amorphous In-Ga-Zn oxide (In:Ga:Zn = 2:3:1), Ga atom (bonded to 4 O; 3.69 Å from the defect) at an O vacancy holding one H (charge +1; as H on metal; the missing O was bonded to 1 In and 2 Ga; nearest metals Ga at 1.8 Å, In at 2.2 Å, Ga at 2.9 Å, Ga at 3.4 Å and Ga at 3.6 Å)
functional: HSE06 on r2SCAN geometries
remark: such values missed their lab check; a learned potential made the glass; includes a lasting rearrangement of the glass
quadrupole interaction constant C_Q of the ⁷¹Ga nucleus: -26.9 MHz